Calculated properties

Within PBEsol ΔSCF on HSE06 geometries, a Ge atom (bonded to 3 O at 1.75 to 1.76 Å and 1 Ge at 2.47 Å; 1.4 Å from the defect's centre; 1.0 Å into the amorphous GeO2 from the interface) at an O vacancy (charge 0; 0.1 Å into the amorphous GeO2 from the interface) in a stack of GeO2 on (001) germanium (remark: atoms' shifts narrowly missed their lab check; one small model of the interface; includes this model's interface dipole) is found to have a Ge 2p CLS vs. the average BE inside defect-free Ge of 1.15 eV, an initial-state part of ΔE_B(Ge 2p) w.r.t. the mean E_B of interior sites in the Ge with the defect absent of 0.11 eV and a final-state component of the Ge 2p CLS (vs. defect-free Ge interior average) of 1.04 eV.
Within PBEsol ΔSCF on r2SCAN geometries, Pd on Ge's site in rutile GeO2 [P42/mnm] (charge 0, atom: Ge with 6 O at 1.86 to 1.92 Å, 2.9 Å from the defect) (remark: such values missed their lab check) is found to have a Ge 2p binding energy shift with respect to the pristine bulk of -0.16 eV.
Within HSE06 ΔSCF, a Ge atom (bonded to 4 Si at 2.41 to 2.70 Å; 2.1 Å from the defect's centre; 6.6 Å into the Si0.75Ge0.25 from the interface) at a Ge vacancy (charge -2; 7.7 Å into the Si0.75Ge0.25 from the interface) in a stack of SiO2/Si0.75Ge0.25(001) strained to Si (remark: atoms' shifts narrowly missed their lab check; one small model of the interface; the alloy is an ordered stand-in) is found to have a Ge 2p core-level shift relative to the mean binding energy inside defect-free Si0.75Ge0.25 of -1.02 eV.
Within r2SCAN ΔSCF on HSE06 geometries, a Ge atom (bonded to 3 Si at 2.41 to 2.44 Å; 2.0 Å from the defect's centre; 7.5 Å into the Si0.75Ge0.25 from the Si0.75Ge0.25/SiO2 interface at the channel's lower face) at a Si vacancy (charge -2; 7.3 Å into the Si0.75Ge0.25 from the Si0.75Ge0.25/SiO2 interface at the channel's upper face) in a stack of HfO2/SiO2 on Si0.75Ge0.25(001) strained to Si (remark: atoms' shifts narrowly missed their lab check; one small model of the interface; the alloy is an ordered stand-in; an unsure alignment; not converged with the cell's size) is found to have a change in the same atom's Ge 2p binding energy on introducing the defect of -1.30 eV.
Ge on Y's site next to Ge on Y's site in cubic Y2O3 [Ia-3] (charge -2, on the Y site with 6 O at 2.25 to 2.33 Å and the Y site with 6 O at 2.28 Å, atom: Ge with 3 O at 1.91 to 2.03 Å, part of the defect) was studied in r2SCAN ΔSCF (remark: such values missed their lab check), where its Ge 2p binding energy minus that of germanium substituting for yttrium in charge state +1 equals -2.17 eV, its Ge 2p initial-state CLS vs. Ge_Y (q = +1) equals -2.05 eV and its Ge 2p XPS shift due to final-state effects (referenced to germanium substituting for yttrium in the +1 charge state) equals -0.12 eV.